First-principles data

crystal & space group & system & functional & remark & result \\
\hline
Hf2TiCN2 & P3m1 & - & r2SCAN+rVV10 & - & density of states within about 0.4 eV of the Fermi energy 0.277 states/eV per atom \\
B19 WIr(001) surface & - & 19.4 Å thick layer & r²SCAN & doubtful: it includes the strain energy of another functional's geometry & surface energy σ 2.66 J/m² \\
tetragonal ThRu$_2$Ge$_2$(100) surface & I4/mmm & 8.5 Å thick layer & r2SCAN+D3(BJ)+SOC & - & work function 4.25 eV \\
rhombohedral RhPt & R$\bar{3}$m & neutral Rh-on-Pt antisite defect, 32-atom supercell, Rh-rich conditions & GGA-PBEsol & - & ΔE$_f$ -0.07 eV \\
trigonal Be$_2$YNbSi$_2$(11$\bar{2}$0) surface & P$\bar{3}$m1 & 5.6 Å thick layer & GGA-PBE & - & surface energy σ 1.76 J/m² \\
In2GaAl3P3As3 & Cm & (010) surface, 18.2 Å film & GGA-PBEsol & - & E$_{vac}$ − E$_{VBM}$ 5.25 eV \\
Zr2S3Se & P3m1 & - & PBE+D3(BJ) & - & cell length a 3.572 angstrom; cell parameter along the c axis 12.09 angstrom \\
orthorhombic perovskite SrHfO$_3$(100) surface & Pnma & 5.8 Å thick layer & r²SCAN & - & avg. NN distance r$_{NN}$ 2.075 angstrom; distance between the top and bottom atomic planes of the slab 4.751 angstrom; shortest nearest-neighbor distance 1.930 angstrom \\